First-principles data

According to BEEF-vdW, FeCoAl2 in I41/amd, #141 has a near-Fermi-level density of states (DOS, window half-width ≈ 0.4 eV) of 0.759 states/eV per atom, a spin polarisation near the Fermi level of -37.29 % and a largest atomic spin magnetic moment of 0.480 μ_B.
At the PBEsol level, Zn9Se8 in Fm-3m, #225 (on the lattice of Co9Se8) shows a near-Fermi-level density of states (DOS, window half-width ≈ 0.4 eV) of 0.158 states/eV per atom.
At the rVV10 level, In4Hf3PbTe4 in Pm, #6 shows a near-Fermi-level density of states (DOS, window half-width ≈ 0.4 eV) of 0.566 states/eV per atom.
According to r2SCAN, NbRu5CoAl5 in I-4m2 has a near-Fermi-level density of states (DOS, window half-width ≈ 0.4 eV) of 0.531 states/eV per atom, a G_H of 119.7 GPa, a modulus of elasticity (Hill average) of 304.4 GPa, a stiffness matrix element C11 of 383.7 GPa, a stiffness matrix element C12 of 130.4 GPa and a stiffness matrix element C13 of 147.8 GPa.